First-principles data

PBEsol ΔSCF on r2SCAN+rVV10 geometries run on hydroxylated rutile SnO2(110), 4.7 OH_t and 4.7 OH_b per nm², surface Sn atom (bonded to 5 O, and to O of the adsorbate; 2.0 Å below the adsorbate-free surface's top heavy atom) beside the adsorbed product of the step OH* + MeSO3H → O3SMe* + H2O, θ = 0.78 nm⁻² (remark: its lab check passed, but had no case like this; the product may have lower forms) finished: binding energy offset of the tin 3d5/2 photoemission peak from the substrate's own peak = 0.33 eV
HSE06 ΔSCF on r2SCAN+rVV10 geometries run on clean Ge(100)-p(2×2) with buckled dimers, Sn atom (in C6H18N3Sn; bonded to 3 N, and to Ge of the surface) of the adsorbed product of the step Sn(NMe2)4 → Sn(NMe2)3* + NMe2*, θ = 0.78 nm⁻² (remark: not checked against measurements; the product may have lower forms; less sure, as electrons probably drifted into a level that the hole pulls down) finished: core-level Sn 3d5/2 binding-energy shift relative to Sn bonded to 4 N in gaseous Sn(NMe2)4 = 0.08 eV
HSE06 ΔSCF on r2SCAN+rVV10 geometries run on a-InGaZnO4 functionalized with OH at 6.9 groups/nm², Sn atom (in C3H10NOSn; bonded to O, C and N, and to 2 O of the surface) of the adsorbed product of the step O-SnMe(NMe2)2* + H2O → O-SnMe(NMe2)(OH)* + HNMe2 (earlier: SnMe(NMe2)3 binds at O-H and loses NMe2 as HNMe2), θ = 0.86 nm⁻² (remark: not checked against measurements; one small patch, and a learned potential made the glass; the surface is metastable, as it has a lower form; the product may have lower forms) finished: core-level Sn 3d5/2 binding-energy shift (relative to Sn bonded to 3 N and C in gaseous SnMe(NMe2)3) = 0.22 eV
PBEsol ΔSCF on r2SCAN+rVV10 geometries run on bare Cu(111), Sn atom (bonded to 4 O, and to Cu of the surface) of intact adsorbed Sn(OMe)4, coverage 1.14 per nm² (remark: not checked against measurements; partly dissociated, with a bond stretched by over 18%) finished: core-level Sn 3d5/2 binding-energy shift (relative to Sn bonded to 4 O in gaseous Sn(OMe)4, after adding the adsorbate-free surface's work function) = -2.39 eV